Calculated properties

Q: What does B3LYP-D4/C-PCM with 12 explicit outer waters give for the aqueous [Ni(NO2)(H2O)4]⁺ ion (octahedral, triplet, ligand bound by 2 O; ligand, in any protonation state: nitrite)?
A: The average Ni–O(ligand) bond length is 2.167 Å, the mean nickel–oxygen distance for inner-sphere water ligands is 2.070 Å, the total number of HBs donated to the outer solvating waters is 8 and the number of HOH···solute hydrogen bonds from the outer waters is 5.